Task: estimate the r²SCAN+D3(BJ) result for HfSnSe2Te2 [Pm].
Answer: cell parameter a 6.616 Å, lattice constant b 3.831 Å and unit-cell parameter c 6.976 Å

Q: What does GGA-PBEsol give for L10 CuNi [P4/mmm]?
A: The Hill shear modulus is 71.61 GPa, the Hill-averaged Young's modulus is 192.1 GPa, the mixing energy relative to Cu and Ni in the Fm-3m structure is 46.52 meV atom⁻¹, the Hill-averaged Poisson ratio is 0.341, the polycrystalline longitudinal sound velocity is 5.610 km s⁻¹ and the polycrystalline transverse sound velocity is 2.757 km s⁻¹.
Measurements on Cu0.5Ni0.5 (alloy, Fm-3m) find a Young's modulus of 200 GPa (film, homogeneous annealed foil, (111) texture, in-plane, microtensile test).

Q: What does r2SCAN meta-GGA give for trigonal WZr$_3$S$_2$Se$_6$ [P3m1]?
A: The average DOS within approximately ±0.4 eV of the Fermi level is 0.157 states/eV per atom.

Q: What does revPBE+D3(BJ) give for orthorhombic Ca$_{12}$BiP$_2$Sb$_3$O$_3$ [Fmm2]?
A: The effective mass of electrons is 0.22 mₑ.

Task: estimate the PET-OMat-S (machine-learned potential) result for trigonal InBNP [P3m1].
Answer: average volume per atom 14.1 Å3/atom

Task: estimate the DFT-LDA result for the (11-20) rhombohedral PdAuAl$_4$ surface [R-3m] (4.2 Å film).
Answer: electron work function 4.71 eV

Q: What does GGA-PBEsol give for rhombohedral Be$_2$Co$_4$GaGe [R-3m]?
A: The average DOS within approximately ±0.2 eV of the Fermi level is 0.273 states/eV per atom.

Q: What does HSE06@PBE give for the (11-20) surface of InGaAlP3 [P3m1] (5.9 Å film)?
A: The computed VBM–CBM gap is 1.20 eV.

Task: estimate the r2SCAN meta-GGA result for F substituting for O (next to 2 Nb) in TaNbO5 [P2/m] (1 in 20).
Answer: computed largest E$_g$ near the Fermi energy 2.334 eV and computed occupied-unoccupied gap 0.000 eV

Q: What does GGA-PBEsol give for monoclinic InGa$_2$Al$_3$P$_6$ [Cm]?
A: The compression modulus is 82 GPa.

Q: What does GGA-PBE give for orthorhombic MnCoPd$_2$ [Pmmm]?
A: The compression modulus is 151 GPa.

Q: What does SCAN give for LaCo2Ni2Zn [Ama2]?
A: The computed VBM–CBM gap is 0.00 eV.